Calculated properties

According to PBE+D3, Ag3CuI4 [P-43m] has a hole mass (harmonic mean over directions) of 0.464 m_e, a shear modulus (Hill average) of 4.86 GPa, a Young's modulus (Hill average) of 13.89 GPa, an elastic constant C11 of 37.17 GPa, an elastic constant C12 of 31.16 GPa and an elastic constant C44 of 6.70 GPa.
At the DFT-r2SCAN level, Ba2SnPbS4 [P21] shows a hole mass (harmonic mean over directions) of 0.619 m_e and an energy of mixing from BaSnS2 and BaPbS2 in the P21/c structure of 1.554 meV/atom.
At the DFT-PBE level, MgZn2S2Se [I-4m2] shows a hole mass (harmonic mean over directions) of 0.418 m_e, a shear modulus (Hill average) of 25.70 GPa, a Young's modulus (Hill average) of 67.66 GPa, an elastic constant C11 of 105.0 GPa and an elastic constant C12 of 29.38 GPa.
At the DFT-PBEsol level, HfZr3O8 [P1] (remark: doubtful) shows a hole mass (harmonic mean over directions) of 2.646 m_e.
At the PBE+D3(BJ) level, HfSnCl8 [P2] (remark: doubtful) shows a hole mass (harmonic mean over directions) of 2.502 m_e.
At the r²SCAN+rVV10 level, LaYGeI2 [P2/m] shows a hole mass (harmonic mean over directions) of 0.667 m_e, a shear modulus (Hill average) of 15.48 GPa, a Young's modulus (Hill average) of 38.75 GPa, a highest zone-centre vibration of the computed cell of 196.6 cm⁻¹ and a Poisson's ratio (Hill average) of 0.252.
According to PBE+D3(BJ), a sheet of Mo2SSe2Te [P21/m] (2 layers) has a hole mass (harmonic mean over directions) of 1.439 m_e.
At the PBE+D3(BJ) level, a sheet of BiSbSeTe2 [C2/m] (3 layers) (remark: doubtful) shows a hole mass (harmonic mean over directions) of 1.595 m_e.
At the DFT (LDA) level, WMoSSe3 [Cm] shows a hole mass (harmonic mean over directions) of 0.852 m_e.
According to SCAN, CsRbCaZnBr6 [F-43m] (remark: doubtful) has a hole mass (harmonic mean over directions) of 1.194 m_e.
At the r²SCAN+D3(BJ) level, a two-dimensional (2D) nanosheet of ordered GaTe0.5Se0.5 [P63mc] (1-layer) shows a hole mass (harmonic mean over directions) of 0.202 m_e.
At the optB88-vdW level, WMoTe2Se2 [Pm] shows a hole mass (harmonic mean over directions) of 1.394 m_e.